Computed values

Task: estimate the DFT-r2SCAN result for MgHg3S4 (space group P-43m).
Answer: V/N 25.2 A^3/atom

Q: What does HSE03 give for HfGe₃Zr₄N₂ (space group Fmmm)?
A: The V/N is 17.5 A^3/atom.